With r2SCAN+rVV10, we obtain for ReMoSe$_4$ (rhenium molybdenum selenide) [P$\bar{3}$m1] (remark: doubtful: it includes the strain energy of another functional's geometry) a heat of formation of -0.43 eV/atom.